First-principles data

trigonal Zr2Nb2Pb2C3 (zirconium niobium lead carbide) (No. 164)
functional: r2SCAN meta-GGA
formation energy per atom: -0.6 eV/atom

monoclinic KCrCl3 (potassium chromium chloride) (No. 14)
functional: r²SCAN+rVV10
formation energy per atom: -1.8 eV/atom
experimental value: KCrCl3 (phase not stated): formation enthalpy = -203.7 kcal/mol

tetragonal AgAlSiO4 (No. 82)
functional: DFT (PBE)
formation energy per atom: -2.3 eV/atom

orthorhombic GaPO4 (No. 20)
functional: r2SCAN meta-GGA
formation energy per atom: -2.3 eV/atom
experimental value: GaPO4 (trigonal, P3121): formation enthalpy = -1413 kJ/mol

YThB4 (P6/mmm)
functional: r2SCAN meta-GGA
formation energy per atom: -0.6 eV/atom

orthorhombic LiBeP (lithium beryllium phosphide) (No. 62)
functional: LAK
formation energy per atom: -0.6 eV/atom

orthorhombic UNi4Si (uranium nickel silicide) (No. 65), no spin
functional: r2SCAN meta-GGA
formation energy per atom: -0.4 eV/atom

triclinic NSO3F3 (No. 1)
functional: r²SCAN+D4
formation energy per atom: -0.9 eV/atom

cubic TiMnSb (titanium manganese antimonide) (No. 216)
functional: r2SCAN meta-GGA
formation energy per atom: -0.3 eV/atom

orthorhombic Re2FeCoB2 (rhenium iron cobalt boride) (No. 26), no spin
functional: r2SCAN meta-GGA
formation energy per atom: -0.2 eV/atom

trigonal LiRuWO6 (lithium ruthenium tungsten oxide) (No. 163)
functional: r2SCAN meta-GGA
formation energy per atom: -1.8 eV/atom

trigonal LiIrTe2 (lithium iridium telluride) (No. 164)
functional: r2SCAN meta-GGA
formation energy per atom: -0.6 eV/atom